Computed values

crystal, symmetry, system, theory, remark, result, measured
3C-SiC, -, -, PBE+D3, doubtful: it includes the strain energy of another functional's geometry, formation energy -0.3 eV/atom, "formation enthalpy -65.3 kJ/mol (cubic, beta, 298.15 K)"
PdNiSn2, Pmn2_1, "(1 0 0) surface, 5.8 Å film", PBE, -, density of electronic states g(E) within roughly 0.2 eV on either side of the Fermi level 0.572 states/eV per atom, -
Nb2O5, Pmmn, "(010) surface, 12.9 Å film", HSE06@PBE, -, VBM depth below vacuum 7.0 eV, Nb2O5 (phase not stated): ionisation energy 7.79 eV
MnP-type NiSi, -, "As atom occupying a Si lattice site (AsSi), 1 in 16", LDA, doubtful: it includes the strain energy of another functional's geometry, ΔE_sub 0.8 eV, -
CaZn3F8, Pm-3m, -, r2SCAN, -, formation energy -2.9 eV/atom, -
Mn3Sn, P63/mmc, "(0001) surface, 8.5 Å film", r2SCAN, -, density of electronic states g(E) within roughly 0.2 eV on either side of the Fermi level 0.894 states/eV per atom; spin polarization near E_F -43.35 %; maximum site-projected spin moment 3.599 μ_B, -
Au, -, "(0 0 1) surface, 10.2 Å film", SevenNet-0 (machine-learned potential), -, surface energy per unit area 0.9 J m⁻², Au (Fm-3m): mean surface energy 1.41 J/m² (near melting point)
TiS2, I-42d, "(110) surface, 7.6 Å film", PBE, "doubtful: the cells may differ in a second way, such as a distortion that only some of them made, so their differences needn't come from the stated change", surface energy per unit area 0.0 J m⁻², -